DFT results

Ti-Pt compound TiPt, (110) surface slab, ~8 Å thick, outermost Pt replaced by Pd by r2SCAN meta-GGA -> computed energy gap 0.0 eV
CsNa2TaSeS3 (space group Cm) by MACE-MPA-0 (machine-learned potential) -> Voigt–Reuss–Hill shear modulus 8.62 GPa, Hill Young's modulus EH 22.42 GPa, highest Γ-point phonon frequency of the simulation cell 411.3 cm-1, mixing energy relative to CsNa2TaS4 and CsNa2TaSe4 in the I-42m structure -6.331 meV per atom, ν (Hill average) 0.301, longitudinal wave velocity of the polycrystalline aggregate 2.941 km/s
cesium beryllium oxide (Cs2BeO2) (space group C2/m, monoclinic) by HSE06 hybrid DFT -> volume per atom 23 A^3/atom
potassium scandium sulfide (KScS2) (space group R-3m, rhombohedral), Cl substitutional on S (Cl_S), sublattice concentration 1/14 by HSE06 hybrid DFT (remark: doubtful: it includes the strain energy of another functional's geometry) -> substitution energy E_sub 0.7 eV
LiCNS (space group Pnma, orthorhombic), (010) surface, d_slab = 9.1 Å by DFT (PBEsol) -> ionisation energy 6.1 eV
Ta4Ru3RhGa2Al2 (space group Imm2) by r2SCAN meta-GGA -> formation energy from the elements -0.5 eV per atom
ZrMoSeTe3 (space group P3m1, trigonal), neutral Zr on the Mo site (Zr_Mo), 24 atoms/cell by r2SCAN+rVV10 -> electronic DOS in a window of about ±0.4 eV centered on the Fermi energy 0.533 states/eV per atom
perovskite LaYO3 by HISS -> computed lowest direct bandgap 7.206 eV